We ran DFT-HSE06 on interstitial H next to interstitial H in cubic Y2O3 (Ia-3) (charge +1, spin 1/2, about C1 symmetry, nucleus: O with 4 Y at 2.24 to 2.32 Å and 1 H at 2.54 Å, 2.54 Å from the atom with the most spin) (remark: this charge is never the stable one) and found that its isotropic hyperfine parameter a for ¹⁷O is -12.8 MHz, its ¹⁷O dipolar hyperfine coupling T (A∥ = a_iso + 2T) is -9.08 MHz, its ¹⁷O quadrupole coupling constant is -1.22 MHz, its EFG asymmetry (V_xx − V_yy)/V_zz is 0.44, its spin density integrated over the atom's Voronoi cell is 0.051 electrons and its N_s↑ − N_s↓ in the atom's PAW sphere is 0.002 electrons.
We ran r²SCAN ΔSCF on an In atom (with a share of the trapped electrons; neighbours O at 2.15, 2.16, 2.26 and 2.28 Å; nearest metal In at 3.10 Å; 4.09 Å from the defect) at interstitial H (charge -1; as a hydroxyl; nearest metals In at 2.7 Å, In at 2.8 Å, Zn at 2.9 Å, In at 3.2 Å and In at 3.3 Å) in amorphous indium gallium zinc oxide with an atomic ratio of In:Ga:Zn = 10:1:1 (remark: not checked against measurements; a learned potential made the glass; it may ionize in a larger cell; metals trap two of the electrons, and in HSE06 such forms are almost never as stable as charge +1; without the cell's charged background, about 0.2 eV higher per unit of positive charge) and found that its E_B(In 3d) − ⟨E_B(In 3d, defect-free film)⟩ is -0.12 eV.
When the gas-phase ion-pair formation e⁻ + ReO2(NMe2) → ReO2⁻ + NMe2⁺ (rearranged) + e⁻ is calculated with B2GP-PLYP-D3(BJ)//ωB97X-D3(BJ) (remark: not checked against measurements), the thermochemical threshold E_th(0 K) is 8.02 eV.
We ran r²SCAN+rVV10 on rescaled PBEsol geometries on adsorbed atomic Br on the (0001) surface of hexagonal ruthenium metal (Ru) (P63/mmc, No. 194) (Br in a mid-terrace hcp site, bound to 3 terrace Ru atoms, one Br per 8.1 Å of step, close-packed A step (square microfacet), unreconstructed vicinal (01-19) surface, alternating A and B steps, mean terrace width 10.5 Å) (remark: not checked against measurements) and found that its ΔE vs. lowest-energy terrace site is 0.07 eV.
When a Ga atom (bonded to 4 O; to 5 O without the defect; 3.40 Å from the defect) at interstitial H (charge +1; as a hydroxyl; nearest metals Zn at 2.6 Å, Zn at 2.6 Å, Zn at 2.7 Å, Zn at 3.1 Å and Ga at 3.4 Å) in amorphous Ga-Zn oxide (Ga:Zn = 1:5) is calculated with DFT-r2SCAN (remark: such values missed their lab check; a learned potential made the glass; includes a lasting rearrangement of the glass), the ⁷¹Ga C_Q is 14.1 MHz and the electric-field-gradient (EFG) asymmetry η is 0.35.
We ran r²SCAN on r²SCAN+rVV10 geometries on the reaction W-O + H2O → W-OH + H-O of one molecule with one W-O bond in WO3 (amorphous) (representative W–O bond, 1.69 Å long, attacked W 5-coordinated by O, leaving O 1-coordinated by W) (remark: barely checked against measurements; a learned potential made the glass; its cells are open ones, with large voids; probably about 0.2 eV too low, to judge by coupled cluster on molecules; the search is unsure in glasses with a metal; the attacked bond doesn't fully break) and found that its E_TS (vs. free gas + empty glass) is 0.51 eV and its energy barrier relative to the most stable pre-reaction complex at the bond is 1.01 eV.
We ran HSE06 on r²SCAN geometries on a Zn atom (with a share of the trapped electrons; neighbours O at 2.00, 2.08 and 2.18 Å; nearest metal Ga at 2.51 Å; 2.6 Å from the defect) at interstitial H (charge -1; as a hydroxyl; nearest metals Ga at 2.4 Å, Ga at 2.6 Å, Zn at 2.6 Å, Ga at 2.7 Å and Zn at 2.9 Å) in amorphous gallium zinc oxide with an atomic Ga:Zn ratio of 5:1 (remark: such values missed their lab check; a learned potential made the glass; metals trap two of the electrons; includes a lasting rearrangement of the glass) and found that its QCC C_Q for Zn-67 is -23.6 MHz and its electric-field-gradient (EFG) asymmetry η is 0.74.
We ran HSE06 on r²SCAN geometries on an O atom (bonded to 4 In; 2.61 Å from the defect) at interstitial H (charge +1; as a hydroxyl; nearest metals In at 2.5 Å, In at 2.6 Å, In at 2.7 Å, In at 2.8 Å and In at 3.0 Å) in a-In2O3 (remark: such values missed their lab check; a learned potential made the glass) and found that its ¹⁷O QCC (C_Q) is 2.63 MHz.
We ran r²SCAN-D4//ωB97X-D3(BJ) on the gas-phase dissociative ionization e⁻ + MoO2(NH2)(iPr-amd) → MoO2(iPr-amd) + NH2⁺ + 2 e⁻ (iPr-amd: N,N'-diisopropylacetamidinato) (remark: not checked against measurements) and found that its thermochemical threshold E_th(0 K) is 13.88 eV.
When an additional S atom in a-Ti37Al27C36 (averaged over cells, most stable site half occupied in equilibrium with ideal triplet S2 gas) is calculated with RPBE on rescaled r²SCAN geometries (remark: not checked against measurements; a site's energy may be too low, if the glass itself settled; a cell of the glass isn't fully settled; a most stable site has a host atom moved to another place, and a lower one may have been missed; the glass itself settled at a site, which makes this unsure; a learned potential made the glass), the log₁₀[p_gas(25 °C)/bar] is -46.9, the log₁₀[p_gas(100 °C)/bar] is -35.5 and the log₁₀[p_gas(400 °C)/bar] is -15.3.
We ran rev-vdW-DF2//r²SCAN+rVV10 on the reaction H2O → OH* + H* (dissociative adsorption) on bare Re(0001) (1.05 nm² cell) (remark: not checked against measurements) and found that its E_ads of the unreacted molecule (negative = bound) is -0.58 eV and its reaction energy relative to the separated reactants is -1.43 eV.
When polar orthorhombic (Pca21) HfO2 with Y on 3.12% of the cation sites and V on 3.12% of the cation sites (stress-free, one quasi-random Hf30YVO64 cell) is calculated with r²SCAN+rVV10, the orientationally averaged static dielectric constant, clamped cell is 23.8, the clamped static relative permittivity along a (long axis) is 21.5, the low-frequency dielectric constant along [010], clamped cell is 25.3 and the ε_cc(0) at fixed strain, c being the polar axis is 24.5.
We ran DFT-r2SCAN on a F–Ti defect pair (FO–TiMg) in magnesia (MgO) (most favourable atomic arrangement for each defect charge) (remark: not checked against measurements) and found that its relaxation volume (charge state +1, electron reservoir at the VBM) is 5.5 Å3 and its relaxation volume for q = +1, E_F at the CBM is 15.3 Å3.
We ran TASK on r²SCAN geometries on cadmium-doped GaP (F-43m) with a dopant concentration of 3.9×10²⁰ atoms/cm³ (1.56% of the gallium replaced) (periodically doped with neutral impurities, r2SCAN cell parameters from before doping, excluding SOC) (remark: not checked against measurements) and found that its zone-folding-corrected Fermi velocity ratio v_F(doped)/v_F(undoped band) is 0.91, its Fermi-surface spectral weight of the unfolded band is 82 %, its Cd band character at E_F is 3.7 % and its site-projected band weight at the Fermi surface (replaced atom, before doping) is 0.4 %.
When the Cl-decorated Si dangling-bond defect (two Si-Si back bonds, one Si-O back bond) close to the Si(001)-HfSiO4 interface (interface 1 (HfSiO4 on the upper Si(001) face), 0.7 Å into the Si) is calculated with DFT-r2SCAN (remark: one site in one model; the site was built around H, so may be tight; a lower structure may be missing; not checked against measurements), the energy required to remove the Cl atom to a free neutral atom at fixed defect charge 0 is 4.01 eV, the binding energy E_b with respect to a free Cl atom (E_F at the Si VBM, E_b > 0 if bound) is 3.96 eV, the dissociation energy to release a free Cl atom with the Fermi level at midgap of Si (positive if bound) is 4.01 eV and the binding energy relative to an isolated Cl atom with the Fermi level at the Si conduction band minimum (positive = bound) is 4.01 eV.
When vacancy-assisted La migration in orthorhombic titanium disilicide (TiSi2) (Cmcm, No. 63) (replacing silicon, paired with a silicon vacancy, axes a < c < b, rich limits from the pure elements or spontaneous vacancy formation, competing compounds not considered) is calculated with DFT-r2SCAN (remark: this method missed its lab check; diffusion in real samples may be far faster), the Ti-rich activation energy for diffusion via equilibrium vacancies is -0.24 eV and the Si-rich activation energy for diffusion via equilibrium vacancies is 0.47 eV.
We ran HISS on C interstitial near the polar-face interfaces of SiO2 on 4H-SiC, model 3 (depth 5.0 Å in a-SiO2 from interface 2 with the C face (000-1) of 4H-SiC, bonding 1O+1Si (charge +2) and 1O+2Si (charge -2)) (remark: one site in one model; one charge is only metastable; includes a wider rearrangement of the stack; the same calculation in HSE06 missed its lab check) and found that its trap energy E_T − E_V for the 0/-1 transition, with E_V of 4H-SiC is 3.91 eV.
We ran HISS on bismuth replacing aluminum in sapphire (Al2O3) (net spin moment: 0 μB for charge +2, 1 μB for charge +1) (remark: this method missed its lab check) and found that its charge-state transition level (2+/+) referenced to the VBM is 3.22 eV and its charge-state transition level (2+/+) under the CBM is 6.23 eV.
We ran r²SCAN+rVV10 with HSE06 band edges on Pb on Mo's site in 3R-MoS2 (R3m) and found that its ZPL for capture of a valence-band hole (initial charge state -2) is 0.89 eV, its reorganisation energy λ for hole capture by a centre of charge -2 is 0.03 eV and its PL band width W(300 K) for hole capture by the -2 state is 0.10 eV.
We ran ωB97M-V/C-PCM//B3LYP-D4 on aqueous scission of the Si-Si bond in SiH(OH)-Si by HF together with H3O⁺ on the edge of a 10-atom silicon cage terminated with H, a cluster model of Si (100) (1 M pre-complexed etchant, +3 explicit H2O, associative route) (remark: this method missed its lab check; the change with temperature is unreliable) and found that its log10 of the per-bond transition state theory rate in s⁻¹ at 80 °C with 1 M preformed etchant complex is -6.3.
We ran LAK on r²SCAN geometries on an O atom (bonded to 1 In, 1 Ga and 1 Zn; 3.37 Å from the defect) at an O vacancy (charge +2; the missing O was bonded to 1 Ga and 2 Zn; nearest metals Zn at 2.4 Å, Zn at 2.5 Å, Ga at 3.0 Å, Zn at 3.1 Å and Ga at 3.3 Å) in amorphous In-Ga-Zn oxide (In:Ga:Zn = 1:1:2) (remark: such values missed their lab check; a learned potential made the glass) and found that its ¹⁷O QCC (C_Q) is 4.44 MHz.
We ran DFT-r2SCAN on a C–vacancy defect pair (CB–VB) in h-boron nitride (P63/mmc, No. 194) (at the measured lattice, charge -1, Cs symmetry, atom: the defect's C, with 3 N as neighbours) and found that its largest wavenumber from the one-atom partial Hessian (rest of the lattice frozen) is 1329 cm^-1, its single-atom vibrational frequency along the axis of intermediate stiffness with all other atoms frozen is 1042 cm^-1 and its single-atom vibrational frequency in the softest direction with all other atoms frozen is 682 cm^-1.
When Al on Zr's site next to Ta on Hf's site in HfZrO4 (Pc) (polar orthorhombic phase, Hf and Zr in alternate (001) planes, charge +1, spin 1/2, about C1 symmetry, nucleus: O with 1 Al at 1.96 Å, 1 Hf at 2.32 Å and 1 Zr at 2.48 Å, with the most spin) is calculated with r²SCAN on HSE06 geometries (remark: a lower, rearranged state exists), the ¹⁷O quadrupole coupling constant is -11.8 MHz and the spin density integrated over the atom's Voronoi cell is 0.745 electrons.
We ran r²SCAN on r²SCAN+rVV10 geometries on the reaction Si-H + HBr → Si-Br + H2 of one molecule with one Si-H bond in hydrogenated amorphous silicon carbide (SiC:H) with 42% H (modelled as Si40C44H60) (lowest found in a search over such bonds) (remark: the same calculation in r2SCAN+rVV10 missed its lab check on reaction energies; the glass is a bond-switching model) and found that its ΔE_rxn (vs. free molecule + empty glass, by-product removed to the gas phase, negative = favourable) is -0.81 eV.
When a Ge dangling bond (backed by three O) with added F near the interface of GeO2 on Ge(001) (3.6 Å into the amorphous GeO2 from interface 2) is calculated with DFT-r2SCAN (remark: one site in one model; a nearby site is lower; a lower state of another sort isn't counted; the site was built around H, so may be tight; a lower structure may be missing; not checked against measurements), the E_b,F (positive if bound) w.r.t. interstitial F 4.5 Å into amorphous GeO2 at E_F = E_V(Ge) is 2.07 eV, the E_b (>0 bound) vs. interstitial F at 4.5 Å in a-GeO2, E_F at Ge mid-gap is 1.94 eV and the binding energy of F relative to an interstitial F 4.5 Å into the amorphous GeO2, E_F at the conduction-band minimum of Ge (positive = bound) is 1.81 eV.
We ran CCSD(T)//ωB97X-D3(BJ) on the gas-phase dissociative electron attachment e⁻ + S(OEt)2 → S(OEt)⁻ + OEt (remark: not checked against measurements; a structure keeps a stray imaginary mode) and found that its thermochemical threshold E_th(0 K) is 1.07 eV.
When an isolated Ni atom on 2×1-reconstructed Si(100) with each dimer atom capped by one Cl is calculated with DFT-PBEsol (remark: the same calculation in r2SCAN+rVV10 missed its lab check on barriers; the adatom is metastable, as it's lower once it enters or rearranges the surface; it may sink or react before it hops; it lies within the top layers, so is no ordinary adatom; the saddle lies beneath the surface), the adatom migration barrier for hopping in the most favorable direction is 0.797 eV.
We ran rev-vdW-DF2 on Ti(N(CH3)2)2Cl2 adsorbed on Si/Ti-terminated Ti5Si3(0001) and found that its ΔZPE of adsorption is 0.06 eV, its net QTAIM charge on the adsorbate is -0.78 e, its ΔΦ (after minus before adsorption) at one adsorbate per 1.44 nm² is 0.08 eV and its highest harmonic wavenumber of the adsorbate is 3018 cm^-1.
When S-site Sb (SbS) in triclinic ordered GeSe0.75S0.25 (P-1, No. 2) (alloy with an ordered atomic arrangement) is calculated with r²SCAN+rVV10 with HSE06 band edges (remark: this method missed its lab check), the acceptor ionization energy (0/−) is 0.20 eV and the charge-state transition level (0/−) under the CBM is 1.26 eV.
We ran DFT-PBEsol on interstitial Ga in zinc-blende InP (F-43m) (in the lowest form on its migration path) (remark: the same calculation in r2SCAN missed its lab check) and found that its relaxation volume (charge state +3, electron reservoir at the VBM) is 26.2 Å3 and its relaxation volume for q = +3, E_F at the CBM is 64.7 Å3.
We ran ωB97X-D3(BJ) on the transition state of the gas-phase silylation Ni(Me-amd)2 + SiH4 → Ni(Me-amd)(SiH3) + HMe-amd (singlet path; HMe-amd: N,N'-dimethylacetamidine, Me-amd: N,N'-dimethylacetamidinate) and found that its interatomic distance R(Ni-N) of the cleaving bond is 1.87 Å, its Mayer bond index of the breaking Ni···N bond is 0.68, its interatomic distance R(H-Si) of the cleaving bond is 1.71 Å, its Mayer bond index of the breaking H···Si bond is 0.40, its forming Ni–Si bond length is 2.29 Å and its Mayer bond order of the incipient Ni···Si bond is 0.63.
When a single palladium adatom at the B-type step edge, with its triangular microfacet, on hafnium (0001) is calculated with transition-state theory on PBEsol (remark: the same calculation in r2SCAN+rVV10 missed its lab check on barriers), the per-path rate constant for interlayer hopping down the step at 25 °C is 8.4e-12 s⁻¹, the per-path rate constant for interlayer hopping down the step at 100 °C is 4.4e-07 s⁻¹, the per-path rate constant for interlayer hopping down the step at 250 °C is 0.11 s⁻¹ and the per-path rate constant for interlayer hopping down the step at 400 °C is 100 s⁻¹.